crystal	system	functional	total intrinsic atomic orbital charge on the outer waters [e]
[Ge(C2O4)(H2O)] dissolved in water	trigonal pyramidal, singlet, ligand bound by 2 carboxyl O; ligand, in any protonation state: oxalate	ωB97M-V/SMD//B3LYP-D4 with 12 explicit outer waters	0.13
[As(C4H2O6)(OH)3]2- in aqueous media	octahedral, singlet, ligand bound by 2 alcohol O and 1 carboxyl O; ligand, in any protonation state: L-tartrate	ωB97M-V/SMD//B3LYP-D4 with 12 explicit outer waters	-0.49